{"formula": "scission of surface-bound Mo(C6H6)2 into surface-bound Mo(C6H6) and C6H6 on Mo(111)", "xc": "RPBE//rev-vdW-DF2", "remark": "the path may rise further; only an estimate, as no saddle converged", "transition-state energy relative to the gas-phase reactant [eV]": 1.83}
{"formula": "reaction Ir(MeCp)(chd)* → Ir(cyclo[C(CH2)CHCHCHCH])(chd)* + H* on Ir(211) precovered with 7.7 NH per nm²", "case": "1.82 nm² cell, chd: 1,3-cyclohexadiene", "xc": "RPBE//rev-vdW-DF2", "transition-state energy relative to the gas-phase reactant [eV]": 2.41}
{"formula": "the reaction CH3OH* → CH2OH* + H* on Rh(211) precovered with 1.7 (EtCp) per nm²", "case": "1.78 nm² cell", "xc": "rev-vdW-DF2", "remark": "this method missed its lab check on clean surfaces' barriers; any barrier to entering the layer is left out", "transition-state energy relative to the gas-phase reactant [eV]": -0.22}
{"formula": "reaction Ru(C2H5)Cp(CO)2* → Ru(CH3CH)Cp(CO)2* + H* on Ru(0001) precovered with 10.1 O per nm²", "case": "lateral cell area: 1.59 nm²", "xc": "r²SCAN+rVV10//rev-vdW-DF2", "remark": "the same calculation in rev-vdW-DF2 missed its lab check on clean surfaces' barriers; the barrier may be too high, as the path starts above the reactants' lowest state; any barrier to entering the layer is left out", "transition-state energy relative to the gas-phase reactant [eV]": -0.51}
{"formula": "reaction Ti(CH3CH(CH3)O)4* → Ti(CH3CH(CH3)O)3* + CH3CH(CH3)O* on Si-terminated C54-TiSi2(111) precovered with 3.3 N(CH3)2 per nm²", "case": "lateral cell area: 1.82 nm²", "xc": "RPBE//rev-vdW-DF2", "remark": "only an estimate, as no saddle converged", "transition-state energy relative to the gas-phase reactant [eV]": 3.02}